We ran DFT (r2SCAN) on CaCoAgGe [P4/nmm] and found that its R(450 nm) is 40 %, its R(550 nm) is 47 %, its R(633 nm) is 53 % and its R(650 nm) is 54 %.
We ran DFT (r2SCAN) on YCuSn [P4/nmm] and found that its total DOS at the Fermi energy calculated with SOC is 0.29 per eV per atom.
We ran DFT (r2SCAN) on lithium nitridoferrate(III) [Ibam] and found that its energy offset ΔE to the next same-spin valence band is 0.00 eV.
We ran r2SCAN+rVV10 on C12H18O7 [P-1] and found that its ΔH$_{f}$ is -0.5 eV atom⁻¹.